NbRuNiAl (F-43m), (110) surface, 8.6 Å film by r²SCAN => mean density of states in a window of roughly ±0.2 eV centred on E_F 0.687 states/eV per atom
CsCl-type AlY, (110) face, 15.1 Å film by r²SCAN => mean density of states in a window of roughly ±0.2 eV centred on E_F 0.433 states/eV per atom
trigonal HgGeSe (P3m1) by MS0 => mean density of states in a window of roughly ±0.2 eV centred on E_F 0.227 states/eV per atom, mean Fermi velocity ⟨v_F⟩ 7.651 10⁵ m/s
tetragonal Nb2Si (I4/mcm), (100) face, 12.3 Å film by r²SCAN => mean density of states in a window of roughly ±0.2 eV centred on E_F 0.813 states/eV per atom
Ti6Bi2N, thin (0001)-oriented layer, about 14 Å thick (on the ordered crystal's own axes), with As for the outermost Bi by BEEF-vdW (remark: doubtful: the cells may be in different spin or electronic states, so their differences needn't come from the stated change) => mean density of states in a window of roughly ±0.2 eV centred on E_F 1.195 states/eV per atom
Ba5Sr4Mg (P4/mmm), (101) surface, 8.6 Å film by r²SCAN => mean density of states in a window of roughly ±0.2 eV centred on E_F 1.475 states/eV per atom
CaRhSi (P4/nmm) by DFT-LDA => mean density of states in a window of roughly ±0.2 eV centred on E_F 0.498 states/eV per atom
tetragonal Ta3Mo2Fe (P4/mmm), (110) face, 8.9 Å film by HISS => mean density of states in a window of roughly ±0.2 eV centred on E_F 0.546 states/eV per atom, spin polarization near E_F 1.94 %, maximum site-projected spin moment 2.806 μ_B
monoclinic RuRh2Pt6 (C2/m) by GGA-PBEsol => mean density of states in a window of roughly ±0.2 eV centred on E_F 1.570 states/eV per atom
CoNiGe (P-62m), (10-10) surface, 22.8 Å film by GGA-PBEsol (remark: doubtful) => mean density of states in a window of roughly ±0.2 eV centred on E_F 1.016 states/eV per atom, spin polarization near E_F -17.27 %, maximum site-projected spin moment 1.216 μ_B
tetragonal Sc2ZrIn (I4/mmm) by GGA-PBEsol => mean density of states in a window of roughly ±0.2 eV centred on E_F 1.221 states/eV per atom, mean Fermi velocity ⟨v_F⟩ 2.349 10⁵ m/s, arithmetic mean of the Voigt and Reuss shear moduli 39.99 GPa, VRH-averaged elastic modulus E 102.4 GPa, C11 119.0 GPa, C12 62.69 GPa
tetragonal Sc5Al3 (I4/mmm), (100) face, 10.9 Å film by HSE => mean density of states in a window of roughly ±0.2 eV centred on E_F 0.765 states/eV per atom